[HSE06 ΔSCF on r2SCAN geometries] MgO (Fm-3m), interstitial H, charge +1, atom: Mg with 1 H at 1.93 Å and 6 O at 1.97 to 2.29 Å, 1.9 Å from the defect (remark: such values missed their lab check, which had only other elements; the frozen core may make Mg's shifts 10 to 20% too large): Mg 2p core-level shift relative to the perfect crystal = 0.67 eV
[GGA-PBEsol] Y,Gd-codoped polar orthorhombic (Pca2_1) ZrO2 with Y on 6.25% and Gd on 6.25% of the cation sites and compensating vacancies on 3.12% of the O sites, unstressed, disorder represented by a single Zr28Y2Gd2O62 quasirandom cell (remark: not checked against measurements; a more distorted form of the stress-free polar phase is lower): mean optical dielectric constant = 5.30